Calculated properties

| Formula | Space group | System | Functional | Result |
|---|---|---|---|---|
| tetragonal MoZn | I4/mmm | biaxial ε_∥ = -1%, (100) plane | r²SCAN | unit cell dimension c 11.81 Å; mass density 9.142 g/cc; mean nearest-neighbour distance 2.628 Å; shortest center-to-vertex distance in the Zn coordination polyhedron 2.623 Å; longest Zn bond length in the first coordination shell 3.153 Å; strain component in the direction normal to (100) 0.754 % |
| tetragonal CsRbPtH4 | I-4m2 | ε_[100] = +1%, uniaxial | HSE06 | unit cell dimension c 8.427 Å; mass density 4.256 g/cc; mean nearest-neighbour distance 2.061 Å; shortest center-to-vertex distance in the Cs coordination polyhedron 3.091 Å; longest Cs bond length in the first coordination shell 3.097 Å; avg. transverse strain ε_T -0.322 % |